SiMe3Cl adsorbed on GaN(0001), with OH on three in four of the top Ga atoms and H2O on the rest, coverage 0.95 per nm², reacted: split into SiC3H10O (with OH from the surface, unbound) and Cl (on Ga), 1 Si-Cl bond opened | rev-vdW-DF2//r2SCAN+rVV10 (remark: not checked against measurements; the slab has an unscreened polarization field; the surface is metastable, as it has a lower form; other products may be lower) | reactive adsorption energy from the gas (negative if exothermic) -1.21 eV
α-Al2O3 (R-3c), C on O's site next to interstitial H, charge -1, C1 symmetry | RPBE at r2SCAN's lattice | bond length C-H (at the defect) 1.087 Å
OH-terminated 4H-SiC(0001) (one OH per surface Si atom), reaction OH* + aniline → NHPh* + H2O, 0.98 nm² periodic slab model | ωB97M-V//r2SCAN+rVV10 (remark: not checked against measurements; on the hexagonally stacked one of this polytype's two terraces) | reaction energy (from the separated reactants to the adsorbed products) 0.66 eV | reaction energy (from the separated reactants to the separated products) 1.17 eV | reaction energy (from the separated reactants to the separated products, with the surface annealed) 1.05 eV | desorption energy of the gaseous product 0.51 eV
low-density a-InGaZnO4 model with ρ = 4.75 g·cm⁻³, O atom (bonded to 2 In and 1 Ga; 2.96 Å from the defect) at an O vacancy holding one H (charge +1; as H on metal; the missing O was bonded to 2 In and 1 Zn; nearest metals In at 2.1 Å, Zn at 2.5 Å, In at 2.6 Å, Zn at 2.9 Å and Zn at 3.7 Å) | r²SCAN (remark: not checked against measurements; a learned potential made the glass; without the cell's charged background, about 0.2 eV higher per unit of positive charge; with the core hole its sign may differ) | initial-state O 1s binding-energy shift (relative to its element's mean in the defect-free film) 1.01 eV | initial-state O 1s binding-energy shift (relative to the same atom without the defect) 0.55 eV
elementary step *Si3H8 → *SiH3SiH2SiH2 + *H on the Ni/Si-terminated (010) facet of NiSi in the cell setting with b < a < c | r2SCAN+rVV10//rev-vdW-DF2 (remark: not checked against measurements; an adsorbate has partly split) | reaction energy (each species adsorbed separately) -0.74 eV
C (Fd-3m), in tension along [110], other stresses relaxed | PBEsol (remark: not checked against measurements; in r2SCAN an instability sets in before the peak) | engineering tensile strain at the peak stress 25 %
amorphous Ga2O3, O atom (bonded to 3 Ga; 2.77 Å from the defect) (the lower in coupling of 2 such) at an O vacancy holding one H (charge +1; as H on metal; the missing O was bonded to 4 Ga; nearest metals Ga at 1.8 Å, Ga at 2.1 Å, Ga at 2.2 Å, Ga at 2.3 Å and Ga at 3.4 Å) | LAK on r2SCAN geometries (remark: such values missed their lab check; a learned potential made the glass; the sign means little, as η is near 1) | quadrupole coupling C_Q of ¹⁷O -4.02 MHz
gaseous EtCHO, name: propanal | B2GP-PLYP-D3(BJ)//ωB97X-D3(BJ) | vertical ionization energy 10.11 eV | adiabatic ionization energy 9.95 eV
interstitial H at the coincidence interface of Al-terminated θ-CuAl2(001) with two sheets of graphene, solute density one per 1.08 nm², 3:20 coincidence cell, 15° rotation, graphene strained by 3.5% and -0.4% | rev-vdW-DF2 (remark: not checked against measurements; an idealized interface, with no sites tried inside the graphene) | segregation energy from an interstitial site in bulk CuAl2 (negative if bound) (most stable site) -0.33 eV
bare Cu(111), reaction [C4H9O3P]H* + Ru(EtCp)2 → [C4H9O3P]Ru(EtCp)* + EtCpH (Ru(EtCp)2 = bis(ethylcyclopentadienyl)ruthenium) at a full inhibitor layer of butylphosphonic acid (bound by BuPO3H2 → PC4H10O3* + ½ H2; 5.4 per nm²), less one molecule per cell,, 1.48 nm² cell, gas at 10 Pa | transition-state theory on rev-vdW-DF2//r2SCAN+rVV10 (remark: not checked against measurements; no saddle was found; the products lie above the transition state; the reference layer relaxed to a lower form; with estimated vibrations) | log10 of the net rate per site in s⁻¹, ignoring competing reactions (150 °C) -32.3 | log10 of the net rate per site in s⁻¹, ignoring competing reactions (250 °C) -25.9 | log10 of the net rate per site in s⁻¹, ignoring competing reactions (350 °C) -21.5
substitutional Ag on the Ni site at the Σ3 (112)[1-10] symmetric tilt grain boundary of CsCl-type NiAl, A = 0.80 nm² per solute | PBEsol (remark: not checked against measurements) | Rice-Wang change in the work of separation per solute atom (negative if embrittling) (solute at its most stable site on either fracture surface) -1.04 eV
amorphous SiO2 with 4.1 OH per nm², reaction O-H* + Ru(EtCp)(dmpd) → O-Ru(EtCp)* + Hdmpd (Ru(EtCp)(dmpd) = (2,4-dimethylpentadienyl)(ethylcyclopentadienyl)ruthenium) at a full inhibitor layer of (dimethylamino)trimethylsilane (bound by SiMe3(NMe2) + H* → SiC3H9* + C2H7N; 2.8 per nm²), less one molecule per cell,, 1.45 nm² cell, gas at 10 Pa | transition-state theory on ωB97M-V//r2SCAN+rVV10 (remark: not checked against measurements; from a constrained structure, not a true saddle; one patch of a glass that a learned potential made; the slab has a lower form; the top may be a constrained point on the way into the layer; with estimated vibrations) | log10 of the net rate per site in s⁻¹, ignoring competing reactions (150 °C) -12.5 | log10 of the net rate per site in s⁻¹, ignoring competing reactions (250 °C) -10.4 | log10 of the net rate per site in s⁻¹, ignoring competing reactions (350 °C) -9.0